First-principles data

AlCdSbSe [R3m], biaxially strained by -1% in the (0001) plane by optB88-vdW => E_strain 1.749 meV atom⁻¹, mean in-plane stress σ∥ (positive = tensile) -0.949 GPa
Ba₄BiITe₂ [I4/mmm] by WC (remark: doubtful: it includes the strain energy of another functional's geometry) => formation energy from the elements -1.61 eV/atom
L12 AgPt₃, -1% axial strain in the [110] direction by HSE (remark: doubtful) => average DOS within approximately ±0.2 eV of the Fermi level 0.637 states/eV per atom
Li4Si2SeS5 [P1] by HSE => average bond length from S to its 4 closest atoms 2.343 angstrom
Ca₂CdTe₃ [P-3m1], in the unit cell of Ca₂MgTe₃ by r²SCAN => total (electronic + ionic) dielectric constant 17.4
Bi₂InP₂Tl₃ [C2] by MACE-MPA-0 (machine-learned potential) => formation energy from the elements 0.14 eV/atom
AuGeMn₂ [P4/mmm] by HSE03 => net magnetization 2.17 μ_B/atom
Nb₂ScSi [P4/mmm] by LDA (VWN) (remark: doubtful) => average Fermi velocity 2.933 10⁵ m/s